[GGA-PBEsol] Pd2LaMgGe2 (space group P-3m1): lowest zone-centre optic mode frequency (negative when imaginary) = 49.83 1/cm
[r²SCAN] ZnPd3Sc4 (space group P4/mmm), neutral Pd vacancy (next to 5 Pd, 8 Sc and 1 Zn), supercell size: 32 atoms: mean outward displacement of first-shell atoms from the defect site = -0.019 angstrom, maximum displacement of a host atom from its unrelaxed position = 0.072 angstrom
[EAM (force field)] Ag4Ti (100) (space group I4/m), film thickness 6.4 Å: E_surf = 1.23 J/m2
[HSE] Sr2SiF8 (001) (space group C2/m), film thickness 8.7 Å: mean distance to the closest neighbouring atom = 1.902 angstrom, film thickness (nucleus to nucleus) = 6.941 angstrom, shortest interatomic distance d_min = 1.661 angstrom
[GAM] ordered Sn0.5Ge1.5C (11-20) (space group P3m1), film thickness 7.2 Å: near-Fermi-level density of states (DOS, window half-width ≈ 0.2 eV) = 0.316 states/eV per atom
[HSE] TaAu3Se4 (space group P-43m): Voigt–Reuss–Hill shear modulus = 16.73 GPa, aggregate Young's modulus Y (VRH) = 42.57 GPa, single-crystal elastic constant C11 = 61.09 GPa, single-crystal elastic constant C12 = 16.14 GPa, single-crystal elastic constant C44 = 13.71 GPa, polycrystalline Poisson's ratio ν (Hill average) = 0.272
[GGA-PBEsol] NbTaTi2C4 (110) (space group P4mm), film thickness 4.4 Å: E_surf = 2.02 J/m2
[SevenNet-l3i5 (machine-learned potential)] AgAuMn (space group I4mm) (remark: without LO-TO splitting): highest-frequency Γ mode without LO–TO splitting = 159 1/cm
[r²SCAN] Ca2Sr5 (space group C2/c): E_form = 0.02 eV/atom
[PET-OMat-S (machine-learned potential)] Cu2MgGeSe4 (space group I-42m) (remark: without LO-TO splitting): highest-frequency Γ mode without LO–TO splitting = 284 1/cm
[DFT-LDA] BaRh2In (space group R-3m), (10-10) surface, 8.0 Å film: work function φ = 3.25 eV
[HSE] BeNaAs (space group P6_3/mmc), Sr replacing Na, 1/8 substitution: substitutional energy = -0.29 eV
[PBEsol+DMFT] Fe3Pt2, (001) film, about 9 Å thick ({100} on the underlying cubic axes): largest long-lived d-shell local moment in the paramagnetic state = 2.844 Bohr magnetons, max. d-shell μ_inst = 2.958 Bohr magnetons
[HSE] In5PAsSb3 (010) (space group Imm2), film thickness 8.9 Å: calculated smallest valence-to-conduction band gap at the same k-point = 1.141 eV
[MN15] SnMg3STe3 (space group Cm): median energy of optical excitations = 5.583 eV
[LC-ωPBE] LaLi3At6 (space group C2): calculated widest gap in the density of states around E_F = 8.555 eV, calculated gap between the highest occupied and lowest unoccupied levels = 8.555 eV
[r²SCAN] MnCo3Ga4 (space group P4/mmm), Pd substituting for Co (8-fold site), 1 in 12 (remark: doubtful: it relaxed to a cell whose proportions differ from the given one's by over 8%): near-Fermi-level density of states (DOS, window half-width ≈ 0.4 eV) = 0.393 states/eV per atom, electron spin polarization in an energy window around E_F = -8.67 %, total magnetic moment per cell = 8.693 Bohr magnetons, max. atomic spin moment m_s = 3.320 Bohr magnetons
[HSEsol+SOC] Co4ScY3Mg6 (space group Cm): calculated E_gap = 0.00 eV
[r²SCAN] La8Ge5As (space group I-4): unit-cell edge length a = 9.370 angstrom, length of lattice vector c = 9.357 angstrom
[DFT-LDA] Ni4NbP2 (001) (space group P4_2/mnm), film thickness 8.8 Å (remark: doubtful: it includes the strain energy of another functional's geometry): E_surf = 2.49 J/m2
[GGA-PBEsol] CaF2-type NiSi2, Cu replacing Si, 1/32 substitution: substitutional energy = -0.45 eV
[PET-OMat-S (machine-learned potential)] SnPdHf (space group P6_3mc), neutral Sn on the Hf site, 36-atom cell, chemical potentials of the pure elements: E_f = 1.84 eV
[CAM-B3LYP] VMnMgP2O8F2 (space group P-1): calculated gap between the highest occupied and lowest unoccupied levels = 3.949 eV, max. atomic spin moment m_s = 3.588 Bohr magnetons
[GGA-PBEsol] TiTe (space group I4_1md), neutral interstitial N, 36-atom simulation cell, Ti-rich chemical potentials: E_f = -0.25 eV